{"formula": "SnHf₁₂Ca₇O₃₂", "sg": "No. 8", "xc": "DFT (r2SCAN)", "net moment [μB/atom]": 0.00}
{"formula": "SnLuF₇", "sg": "No. 14", "xc": "DFT (r2SCAN)", "net moment [μB/atom]": 0.00}
{"formula": "VTaB₄", "sg": "No. 191", "xc": "r²SCAN+rVV10", "net moment [μB/atom]": 0.00}
{"formula": "Ag2P3O9", "sg": "P63/mcm", "xc": "DFT (r2SCAN)", "remark": "the magnetic order is undecided", "net moment [μB/atom]": 0.07}